Computed values

Crystal & Case & Functional & Remark & Result \\
\hline
amorphous indium-zinc oxide (5:1 In:Zn) & In atom (bonded to 5 O and 1 H; to 5 O without the defect; 2.02 Å from the defect) at an O vacancy holding one H (charge -1; as H on metal; the missing O was bonded to 3 In; nearest metals In at 1.7 Å, In at 2.0 Å, In at 2.3 Å, In at 2.9 Å and Zn at 3.4 Å) & LAK on r2SCAN geometries & such values missed their lab check, which had only other elements; a learned potential made the glass; the structure isn't a minimum in HSE06; it may ionize in a larger cell; metals trap two of the electrons, and in HSE06 such forms are almost never as stable as charge +1 & ¹¹⁵In nuclear quadrupole coupling constant (C_Q) -133 MHz \\
amorphous In-Ga oxide (In:Ga = 2:1) & In atom (bonded to 5 O; 2.57 Å from the defect) at interstitial H (charge -1; as a hydroxyl; nearest metals Ga at 2.5 Å, In at 2.6 Å, In at 2.7 Å, Ga at 2.8 Å and In at 3.5 Å) & r2SCAN meta-GGA & such values missed their lab check, which had only other elements; a learned potential made the glass; it may ionize in a larger cell; metals trap two of the electrons, and in HSE06 such forms are almost never as stable as charge +1 & ¹¹⁵In nuclear quadrupole coupling constant (C_Q) -197 MHz; asymmetry parameter of the nuclear quadrupole interaction 0.89 \\
amorphous indium-gallium oxide (3:1 In:Ga) & In atom (bonded to 5 O; 3.60 Å from the defect) at an O vacancy (charge +2; the missing O was bonded to 3 In and 1 Ga; nearest metals In at 2.1 Å, In at 2.2 Å, In at 2.6 Å, Ga at 2.6 Å and In at 3.6 Å) & r2SCAN meta-GGA & such values missed their lab check, which had only other elements; a learned potential made the glass & ¹¹⁵In nuclear quadrupole coupling constant (C_Q) 232 MHz; asymmetry parameter of the nuclear quadrupole interaction 0.29 \\
a-In₂O₃ & In atom (bonded to 6 O at 2.09 to 2.37 Å), quenched structure 5, no defects & r2SCAN meta-GGA & such values missed their lab check, which had only other elements; a learned potential made the glass & ¹¹⁵In nuclear quadrupole coupling constant (C_Q) 178 MHz; asymmetry parameter of the nuclear quadrupole interaction 0.43 \\